## barbosalite (Fe$_3$(PO$_4$)$_2$(OH)$_2$)
r2SCAN+U results
isochoric specific heat at 298 K: 0.680 J/(g K)

## monoclinic YMnTeO$_6$ in C2/c, No. 15
r2SCAN+U results
isochoric specific heat at 298 K: 0.453 J/(g K)